BiSb3Se3Te3 (space group Pm), sheet, 2 layers / LDA / calculated bandgap: 0.33 eV
(100) tetragonal Li2Sn5 surface (space group P4/mbm, tetragonal), film 10.2 angstroms in thickness / RPBE / calculated bandgap: 0.00 eV
potassium fluoride (KF), film with its surfaces parallel to the (001) planes, thickness of about 14 Å, with substitution of the outermost K by Ag / HSE06@PBE / calculated bandgap: 3.60 eV
dimagnesium plumbide (Mg2Pb), film with its surfaces parallel to the (110) planes, thickness of about 10 Å, with substitution of the outermost Pb by Cd / HSE03 / calculated bandgap: 0.00 eV